freestanding (100)-oriented nonpolar Pbcn Hf0.5Zr0.5O2 thin film with a thickness of 6 cation layers, indexed with a = 4.9 Å, b = 5.7 Å, c = 5.2 Å, Hf and Zr on alternating planes, each surface with 1 × (2 F in place of one O) per 30 Å² by LDA on r2SCAN+rVV10 geometries (remark: not checked against measurements) => surface energy (mean of both faces, relative to the crystal and free HF and H2O at 0 K) 0.5 J/m², energy relative to the bulk monoclinic (P21/c) phase and free HF and H2O at 0 K 350.7 meV per cation, energy of the crystal that it was cut from relative to the bulk monoclinic (P21/c) phase 194.4 meV per cation, magnitude of the difference between its faces' vacuum levels 0.00 eV